First-principles data

When the gas-phase dissociation GaMe2(iBu)⁻ → GaMe(iBu)⁻ + CH3 is calculated with ωB97M-V//ωB97X-D3(BJ) (remark: not checked against measurements; the ion is at best metastable), the dissociation energy at 0 K is 2.03 eV.

When the reaction Ru(C2H5)Cp(CO)2(g) + 2 H2(g) → Ru(s) + 7/2 C2H4(g) + 2 CO(g) is calculated with ωB97M-V with measured sublimation enthalpies (remark: this method missed its lab check), the reaction enthalpy at 298 K is 1.38 eV.

When SiH3N(C(CH3)(NCH3))(CH3) on Co/Si-terminated CoSi(100) is calculated with optB88-vdW//rev-vdW-DF2 (remark: the same calculation in rev-vdW-DF2 missed its lab check on binding energies; some starts fell apart, so it may be short-lived), the harmonic free energy of adsorption at 10 Pa (200 °C) is -1.03 eV, the harmonic free energy of adsorption at 10 Pa (300 °C) is -0.70 eV and the harmonic free energy of adsorption at 10 Pa (400 °C) is -0.37 eV.

We ran DFT (r2SCAN) on an In atom (bonded to 5 O; 3.21 Å from the defect) at interstitial H (charge +1; as a hydroxyl; nearest metals Ga at 2.5 Å, Ga at 2.5 Å, Zn at 2.6 Å, In at 2.9 Å and In at 3.2 Å) in InGaZnO4 (amorphous, low density, 4.75 g/cm³) (remark: such values missed their lab check, which had only other elements; a learned potential made the glass; the structure isn't a minimum in HSE06) and found that its quadrupole coupling C_Q of ¹¹⁵In is 128 MHz and its field-gradient asymmetry η is 0.87.

We ran PBEsol (partly with r²SCAN force constants) + T-matrix and Boltzmann transport on Zn_i in aluminium arsenide (+2 charge state, 1 × 10²⁰ defects per cm³, at 300 K within the relaxation time approximation, excluding scattering by free carriers) (remark: the same calculation in r2SCAN missed its lab check on dopants that give free carriers; the defect's scattering is probably a little low) and found that its phonon frequency (below which 50% of the heat is carried) is 1.4 THz and its phonon mean free path (below which 50% of the heat is carried) is 480 nm.

We ran rev-vdW-DF2 on TiCl4 adsorbed on Al-terminated γ-TiAl(110) (remark: this method missed its lab check) and found that its adsorption energy (negative if bound) is -2.45 eV and its formation energy (against Ti(s), HCl(g) and H2(g)) is -7.25 eV.

When the gas-phase reaction e + B(SiCl3)Cl2 → SiCl3⁺ + BCl2 + 2e is calculated with ωB97M-V//ωB97X-D3(BJ) (remark: not checked against measurements), the thermochemical threshold energy at 0 K is 11.58 eV.

When gaseous GeF2 (name: difluorogermylene) is calculated with ωB97M-V//ωB97X-D3(BJ) (remark: not checked against measurements), the adiabatic ionization energy is 11.54 eV, the vertical electron affinity is 0.52 eV, the adiabatic electron affinity is 0.71 eV and the anion vertical detachment energy is 0.86 eV.